First-principles data

According to r²SCAN, a Zn atom (bonded to 5 O; 3.60 Å from the defect) at an O vacancy holding one H (charge -1; as H on metal; the missing O was bonded to 3 In and 1 Ga; nearest metals Ga at 1.5 Å, Zn at 1.9 Å, Ga at 2.2 Å, Zn at 3.2 Å and Ga at 3.3 Å) in amorphous InGaZnO4 (remark: such values missed their lab check; a learned potential made the glass; metals trap two of the electrons, and in HSE06 such forms are almost never as stable as charge +1) has a C_Q (e²qQ/h) of ⁶⁷Zn of 17.7 MHz and a quadrupolar asymmetry parameter η_Q of 0.31.